DFT results

## VGeSb (space group I4mm), using the VGeAs cell parameters
N12 results
lowest optical phonon at the zone centre (negative if imaginary): 209.8 cm⁻¹

## BeCaAsH (space group P3m1)
DFT (PBEsol) results
lowest optical phonon at the zone centre (negative if imaginary): 183.2 cm⁻¹
mean electronic relative permittivity: 9.544
long-wavelength refractive index (mean over directions): 3.089

## NiV₂ (space group Fmmm), -1% (010) biaxial strain
DFT (r2SCAN) results
lowest optical phonon at the zone centre (negative if imaginary): 144.6 cm⁻¹

## GaNiF₆ (space group R3̄)
CHGNet 0.3.0 (machine-learned potential) results
lowest optical phonon at the zone centre (negative if imaginary): 114.8 cm⁻¹

## C11b PdTi₂, uniaxial strain ε = -0.75% along [100]
PET-OMAD-S (machine-learned potential) results
lowest optical phonon at the zone centre (negative if imaginary): 157.3 cm⁻¹

## SnPS3 (space group R-3), -2% uniaxial strain along [11-20]
rVV10 results
lowest optical phonon at the zone centre (negative if imaginary): 41.28 cm⁻¹

## Zn₂AgSrSi₂ (space group P3̄m1)
PET-OMat-S (machine-learned potential) results
lowest optical phonon at the zone centre (negative if imaginary): 69.17 cm⁻¹

## CdI2-type hafnium diselenide, -1.2% (0001) biaxial strain
rVV10 results
lowest optical phonon at the zone centre (negative if imaginary): 84.45 cm⁻¹
mean lattice thermal conductivity at 300 K: 6.679 W/(m K)
lattice thermal conductivity across the c axis at 300 K: 9.120 W/(m K)
mean lattice thermal conductivity at 300 K with a single isotope of each element: 6.738 W/(m K)

## Ag₂Ba₄AsP (space group P2/m)
DFT (PBEsol) results
lowest optical phonon at the zone centre (negative if imaginary): 25.68 cm⁻¹

## CdCu2GeTeSe3 (space group Cm)
PET-OMat-S+D3(BJ) (machine-learned potential) results
lowest optical phonon at the zone centre (negative if imaginary): 33.45 cm⁻¹

## lanthanum niobate (space group P2/c)
r2SCAN+D3(BJ)-ATM results
lowest optical phonon at the zone centre (negative if imaginary): 111.0 cm⁻¹
mean electronic relative permittivity: 4.569
long-wavelength refractive index (mean over directions): 2.137
measured: LaNbO4 (C2/c): refractive index = 2.2 (at 589 nm, greatest principal value)

## InPdMg₂ (space group P4/mmm)
DFT (PBEsol) results
lowest optical phonon at the zone centre (negative if imaginary): 70.16 cm⁻¹

## NaBHfO₄ (space group I4̄), using the NaBTiO₄ cell parameters
DFT (PBEsol) results
lowest optical phonon at the zone centre (negative if imaginary): 98.73 cm⁻¹

## Ag₂CsF₃ (space group Immm)
SevenNet-0+D3(BJ) (machine-learned potential) results
lowest optical phonon at the zone centre (negative if imaginary): 25.57 cm⁻¹

## In3AlN3As (space group Pmm2)
hybrid DFT (HSE06) results
lowest optical phonon at the zone centre (negative if imaginary): 69.40 cm⁻¹

## Ag3AuS2 (space group R32)
DFT (PBEsol) results
lowest optical phonon at the zone centre (negative if imaginary): 41.70 cm⁻¹
mean electronic relative permittivity: 9.261
long-wavelength refractive index (mean over directions): 3.043